Calculated properties

Th3RhIr2Sn3 (space group No. 174) / r2SCAN / volume 23 Å³/atom
CsNaPd4As4(001) surface (space group No. 123) / r2SCAN / surface energy 0.3 J/m2
20 µm thick 3C-GaN layer doped at 2 × 10¹⁵ cm⁻³ / PBE bands corrected to HSE06 with PBE electron-phonon scattering, in energy-diffusion and device equations / breakdown voltage 2200 V
Au2In4GaAl (space group No. 38) / r2SCAN / density 8.80 g/cm³ / energy above competing phases 95 meV/atom / cohesive energy 3.03 eV/atom / states at Fermi level 0.32 per eV per atom